With GGA-PBEsol, we obtain for Ba3Zn2P4 [C2/m] a shear modulus (Hill average) of 32.44 GPa, a Young's modulus (Hill average) of 80.37 GPa, a Poisson's ratio (Hill average) of 0.239, a longitudinal speed of sound in a polycrystal of 4.365 km/s, a transverse speed of sound in a polycrystal of 2.558 km/s and an elastic Debye temperature of 289.5 K.

Calculations on 1T-VS2 with HSE06+D3(BJ) yield a largest spin moment on one atom of 1.194 μB.

Calculations on cadmium replacing indium in LaPdIn4Ga2 [No. 123] (1 in 16) with r2SCAN+SOC yield a density of states within about 0.4 eV of the Fermi level of 0.290 states/eV per atom.

Calculations on ordered CdS0.2Se0.8 [No. 87] with r²SCAN yield a volume of 22.5 Å³/atom.